DFT-r2SCAN run on Ca2Pt4Sn3Sb in P-4m2 finished: enthalpy of formation = -0.77 eV atom⁻¹